First-principles data

According to BLYP, MgHgF₄ (P4/mmm, no. 123) has a computed band gap of 2.34 eV.